DFT results

| Crystal | Case | Theory | Remark | Thermodynamic threshold energy at 0 K [eV] |
|---|---|---|---|---|
| gas-phase electron–SbOBr collision process yielding the SbBr⁺ fragment ion, a neutral O atom and 2 free electrons | - | ωB97M-V//ωB97X-D3(BJ) | not checked against measurements | 12.49 |
| gas-phase ion-pair dissociation e⁻ + TiO(OH) → Ti(OH)⁺ + O⁻ + e⁻ | - | ωB97M-V//ωB97X-D3(BJ) | not checked against measurements; unsure, as CCSD(T) disagrees | 11.70 |
| appearance of Cl⁺ from gaseous B2Cl4 under electron impact (co-products: BCl2BCl + 2 e⁻) | parent molecule: diboron tetrachloride | ωB97M-V//ωB97X-D3(BJ) | not checked against measurements | 17.72 |
| the gas-phase dissociative electron attachment e⁻ + InH3(NCMe) → InH3⁻ + MeCN | NCMe: acetonitrile | ωB97M-V//ωB97X-D3(BJ) | not checked against measurements | 0.02 |
| gas-phase ion-pair dissociation e⁻ + BH(PH3) → B(PH3)⁺ + H⁻ + e⁻ | - | r2SCAN-D4//ωB97X-D3(BJ) | not checked against measurements | 10.64 |
| the gas-phase dissociative electron attachment e⁻ + TaOF3 → TaF3 + O⁻ | - | ωB97M-V//ωB97X-D3(BJ) | not checked against measurements | 6.30 |
| gas-phase dissociative electron attachment e⁻ + SiHMe3 → SiHMe2 + CH3⁻ | - | ωB97M-V//ωB97X-D3(BJ) | not checked against measurements | 3.90 |
| dissociative electron capture by V(NH2) in the gas phase to form V⁻ and NH2 | - | CCSD(T)//ωB97X-D3(BJ) | not checked against measurements | 2.99 |
| gas-phase dissociative ionization e⁻ + BCl2(OtBu) → BCl(OtBu) + Cl⁺ + 2 e⁻ | - | B2GP-PLYP-D3(BJ)//ωB97X-D3(BJ) | not checked against measurements | 17.88 |
| gas-phase dissociative ionization e⁻ + TiCl3(OEt) → TiCl3⁺ + OEt + 2 e⁻ | - | B2GP-PLYP-D3(BJ)//ωB97X-D3(BJ) | not checked against measurements; a structure keeps a stray imaginary mode | 13.08 |
| gas-phase ion-pair formation e⁻ + SnMe3(O2CH) → SnMe3⁺ + O2CH⁻ + e⁻ | - | B2GP-PLYP-D3(BJ)//ωB97X-D3(BJ) | not checked against measurements | 7.11 |
| gas-phase electron–FeH2(CO)2 collision process yielding the FeH(CO)2⁺ fragment ion, a neutral H atom and 2 free electrons | - | CCSD(T)//ωB97X-D3(BJ) | not checked against measurements; some of this molecule's thresholds have a large triples correction; a ground state's spin is unsure; a structure keeps a stray imaginary mode | 9.91 |
| gas-phase dissociative electron attachment e⁻ + Ru(allyl)I(CO) → Ru(allyl)I⁻ + CO | - | ωB97M-V//ωB97X-D3(BJ) | not checked against measurements; far from the other functionals | -0.13 |
| gas-phase dissociative electron attachment e⁻ + Zn(CH2tBu)Cl → ZnCl⁻ + CH2tBu | - | ωB97M-V//ωB97X-D3(BJ) | not checked against measurements | 0.96 |
| dissociative electron attachment to gas-phase AsH2Cl yielding H⁻ and AsHCl | - | PBE0-D3(BJ)//ωB97X-D3(BJ) | not checked against measurements | 2.26 |
| the gas-phase dissociative electron attachment e⁻ + HfCl2(NH2)2 → HfCl(NH2)2 + Cl⁻ | - | CCSD(T)//ωB97X-D3(BJ) | not checked against measurements | 1.82 |
| the gas-phase ion-pair formation e⁻ + IrOCl2 → IrCl2⁺ + O⁻ + e⁻ | - | B2GP-PLYP-D3(BJ)//ωB97X-D3(BJ) | not checked against measurements | 13.10 |
| the gas-phase ion-pair formation e⁻ + InBr3(SMe2) → InBr3⁻ + Me2S⁺ + e⁻ | - | r2SCAN-D4//ωB97X-D3(BJ) | not checked against measurements | 6.95 |
| gas-phase EI fragmentation Ir(OAc) + e⁻ → [OAc]⁺ (rearrangement ion) + Ir + 2e⁻ | - | ωB97M-V//ωB97X-D3(BJ) | not checked against measurements; a ground state's spin is unsure | 10.88 |
| gas-phase ion-pair dissociation e⁻ + OsOCl → OsO⁺ + Cl⁻ + e⁻ | - | CCSD(T)//ωB97X-D3(BJ) | not checked against measurements; some of this molecule's thresholds have a large triples correction; a ground state's spin is unsure | 9.92 |
| gas-phase electron-impact ion-pair formation PbH3 + e⁻ → PbH2⁺ (weakly bound complex) + H⁻ + e⁻ | - | B2GP-PLYP-D3(BJ)//ωB97X-D3(BJ) | not checked against measurements | 7.28 |
| the gas-phase dissociative ionization e⁻ + Sn(SiCl3)Cl3 → SnCl3 + SiCl3⁺ + 2 e⁻ | - | B2GP-PLYP-D3(BJ)//ωB97X-D3(BJ) | not checked against measurements | 10.49 |
| gas-phase ion-pair dissociation e⁻ + IrCl(CO)3 → Ir(CO)3⁺ + Cl⁻ + e⁻ | - | ωB97M-V//ωB97X-D3(BJ) | not checked against measurements | 7.99 |
| the gas-phase dissociative ionization e⁻ + Ru(C2H4)(CO)4 → Ru(CO)4 + C2H4⁺ + 2 e⁻ | - | ωB97M-V//ωB97X-D3(BJ) | not checked against measurements | 11.48 |